clean Al(111) surface, surface Al atom (bonded to 7 Al, and to Cl and W of the adsorbate; 0.3 Å above the adsorbate-free surface's top heavy atom) beside the adsorbed product of the step WCl5 → WCl4* + Cl*, coverage 0.91 per nm²
functional: r2SCAN on r2SCAN+rVV10 geometries
remark: the product may have lower forms
Bader atomic charge q(Al) in the electronic ground state: 0.80 e
Al Bader charge (core-hole state, incl. hole charge): -0.44 e

threefold-coordinated C atom on a top-layer Si site (three C neighbors, one dangling bond) near the polar 4H-SiC/SiO2 interface in model 4, 0.9 Å into the 4H-SiC from interface 1, the Si face, (0001), of 4H-SiC against SiO2, total charge 0, reaction: C-H + NH3 → C-NH2 + H2
functional: r2SCAN + harmonic transition-state theory
remark: one path at one site in one model; the bonds that change differ from those named; only H's modes are counted; no tunnelling; not checked against measurements
hydrogen/deuterium rate ratio of the forward reaction at 125 °C: 13.1
hydrogen/deuterium rate ratio of the forward reaction at 400 °C: 4.3
H/D KIE for the reverse step at 125 °C: 2.5
H/D KIE for the reverse step at 400 °C: 2.2